DFT results

formula; system; method; remark; result
freestanding (011)-oriented Hf0.5Zr0.5O2 thin film 8 cation layers thick, cut from the ferroelectric orthorhombic Pca2_1 phase; polar axis along c, alternating Hf and Zr planes, 3 HF adsorbed per 37 Å² surface cell on each side; r2SCAN+rVV10; not checked against measurements; "mean bond length of F bound to 1 cation (at the polarization's negative face) 1.97 Å; mean Bader charge of F bound to 1 cation (at the polarization's negative face) -0.73 e; mean bond length of F bound to 2 cations (at the polarization's negative face) 2.11 Å; mean Bader charge of F bound to 2 cations (at the polarization's negative face) -0.78 e; mean bond length of O bound to 3 cations (at the polarization's negative face) 2.06 Å; mean Bader charge of O bound to 3 cations (at the polarization's negative face) -1.27 e"
freestanding (011)-oriented HfO2 thin film 12 cation layers thick, cut from the ferroelectric orthorhombic Pca2_1 phase; polar direction c, 37 Å² surface cell with 1 F⁻ attached to the positive face and 1 O exchanged for F on the negative face; r2SCAN+rVV10; not checked against measurements; "mean bond length of F bound to 1 cation (at the polarization's positive face) 1.90 Å; mean Bader charge of F bound to 1 cation (at the polarization's positive face) -0.69 e; mean bond length of O bound to 2 cations (at the polarization's positive face) 1.97 Å; mean Bader charge of O bound to 2 cations (at the polarization's positive face) -1.25 e; mean bond length of O bound to 3 cations (at the polarization's positive face) 2.09 Å; mean Bader charge of O bound to 3 cations (at the polarization's positive face) -1.29 e"
freestanding ZrO2 membrane with (-111) faces and 2 cation layers, derived from the monoclinic P21/c polymorph; 44 Å² surface cell, 4 × (one O swapped for 2 F) on each of the top and bottom faces; r2SCAN+rVV10; "not checked against measurements; it may have no barrier to the lower form; only metastable"; "mean bond length of F bound to 1 cation (at the face with the lower vacuum level) 1.88 Å; mean Bader charge of F bound to 1 cation (at the face with the lower vacuum level) -0.64 e; mean bond length of F bound to 2 cations (at the face with the lower vacuum level) 2.15 Å; mean Bader charge of F bound to 2 cations (at the face with the lower vacuum level) -0.73 e; mean bond length of F bound to 3 cations (at the face with the lower vacuum level) 2.26 Å; mean Bader charge of F bound to 3 cations (at the face with the lower vacuum level) -0.77 e"
free-standing brookite TiO2 nanosheet with (100) faces and 6 cation layers; indexing cell 9.2 Å × 5.4 Å × 5.1 Å, HF uptake of 3 per 28 Å² per side; r2SCAN+rVV10; not checked against measurements; "mean bond length of F bound to 1 cation (at the surface) 1.80 Å; mean Bader charge of F bound to 1 cation (at the surface) -0.65 e; mean bond length of F bound to 2 cations (at the surface) 1.99 Å; mean Bader charge of F bound to 2 cations (at the surface) -0.71 e; mean bond length of O bound to 3 cations (at the surface) 1.95 Å; mean Bader charge of O bound to 3 cations (at the surface) -1.16 e"